Computed values

According to HSE06 hybrid DFT, GaCuHf in P$\bar{6}$m2, #187 has a bulk modulus of 131 GPa. According to SOGGA11, InHfMg$_{2}$ in P4/mmm, #123 has a bulk modulus of 59 GPa. At the MACE-MPA-0 (machine-learned potential) level, Rh$_{2}$BaSi in R$\bar{3}$m, #166 shows a bulk modulus of 68 GPa. At the DFT (PBEsol) level, CaAl2Si2O8 in P-3 shows a bulk modulus of 101 GPa. In experiments on CaAl2Si2O8 (anorthite P-1), the bulk modulus is 88 GPa (single crystal, isothermal, K' fixed at 4, Al-Si order parameter 0.87, single-crystal X-ray diffraction). According to PET-OMat-S (machine-learned potential), AgHg2BS4 in I-4 has a bulk modulus of 61 GPa. At the HSE06 hybrid DFT level, PbZn$_{2}$YMg in I$\bar{4}$m2, #119 shows a bulk modulus of 60 GPa. According to PET-OMAD-S (machine-learned potential), AgZr$_{4}$Hf in P4/mmm, #123 has a bulk modulus of 94 GPa. According to SevenNet-0 (machine-learned potential), Li$_{2}$SiF$_{6}$ in P$\bar{3}$1m, #162 has a bulk modulus of 56 GPa. According to DFT (PBEsol), InCu$_{2}$Rh in I$\bar{4}$m2, #119 has a bulk modulus of 164 GPa. At the DFT (PBEsol) level, Nb2CoNi5 in C222 shows a bulk modulus of 238 GPa. At the PET-OMat-S (machine-learned potential) level, Ru$_{2}$W$_{5}$MoC$_{2}$N$_{2}$ in C2, #5 shows a bulk modulus of 303 GPa. According to DFT (PBEsol), BaCsF$_{3}$ in R3c, #161 has a bulk modulus of 31 GPa. At the PET-OMAD-S (machine-learned potential) level, AlGa$_{2}$In$_{2}$P$_{5}$ in I$\bar{4}$m2, #119 shows a bulk modulus of 73 GPa. At the DFT (PBEsol) level, ZnAu$_{2}$Sc$_{3}$ in P4/mmm, #123 shows a bulk modulus of 103 GPa. At the DFT (PBEsol) level, ZnLiCsO$_{2}$ in P3m1, #156 shows a bulk modulus of 70 GPa. According to PET-OMat-S (machine-learned potential), AgBa$_{2}$N in R3m, #160 has a bulk modulus of 29 GPa. At the DFT (PBEsol) level, TiTa2Ge6 in C222 shows a bulk modulus of 155 GPa. At the HSE06 hybrid DFT level, Al$_{2}$MgHf in P4/mmm, #123 shows a bulk modulus of 94 GPa. According to HSE06 hybrid DFT, Sn$_{4}$AuCu$_{3}$Sb$_{4}$ in P$\bar{4}$3m, #215 has a bulk modulus of 68 GPa. According to PET-OMat-S (machine-learned potential), InNb$_{2}$Hf$_{2}$ in I4/mmm, #139 has a bulk modulus of 119 GPa. According to MACE-MPA-0 (machine-learned potential), Mo2PtAu in Cmmm has a bulk modulus of 271 GPa. At the MACE-MPA-0 (machine-learned potential) level, ZnScZr2 in P4mm shows a bulk modulus of 74 GPa. According to DFT (PBEsol), InPdO$_{2}$ in R$\bar{3}$m, #166 has a bulk modulus of 143 GPa. According to r2SCAN meta-GGA, Ga$_{2}$Zn$_{2}$GdSr in P$\bar{3}$m1, #164 has a bulk modulus of 56 GPa.